Computed values

formula, system, method, remark, activation barrier from the adsorbed reactant [eV], reverse activation barrier from the separately adsorbed products [eV]
NH₃* → NH₂* + H* on Mo(110) already carrying 1.7 × 10¹⁴ (CH₃)₃CN/cm², 1.75 nm² cell, rev-vdW-DF2, this method missed its lab check on clean surfaces' barriers, 0.68, 1.67